Simulation summary

Crystal, Space group, System, Functional, Result, experimental value
BaI2, P-62m, -, HSE06@PBE, theoretical E_g^dir 3.860 eV, -
BiK4AsO5, Amm2, -, MACE-MPA-0 (machine-learned potential), formation energy -1.49 eV per atom, -
Li2ZnSnS4, I-42m, -0.75% uniaxial strain along [100], DFT (PBE), strain energy 0.107 meV per atom; uniaxial stress σ (positive in tension) -0.214 GPa, -
Ga2In2PSbAs2, C2, at p = 4 GPa, HSEsol, theoretical band gap 0.89 eV, -
LaScIn2O6, R32, -, MACE-MPA-0 (machine-learned potential), volume 13.8 Å³/atom, -
MnCo3Fe4, Im-3m, -, DFT (PBEsol), DOS within ~0.2 eV of E_F 0.708 states/eV per atom; spin polarisation in the vicinity of the Fermi level 18.97 %; Voigt–Reuss–Hill shear modulus 107.2 GPa; polycrystalline Young's modulus (Hill) 276.0 GPa; single-crystal elastic constant C11 312.6 GPa; single-crystal elastic constant C12 168.9 GPa, -
HfZrO4, P-4m2, -, DFT-LDA, m_e* 0.83 m0, -
CdS, P63mc, at p = 12 GPa, DFT (PBEsol), theoretical E_g^dir 1.301 eV, "CdS (sphalerite, F-43m) at ambient pressure: band gap = 2.42 eV (298 K)"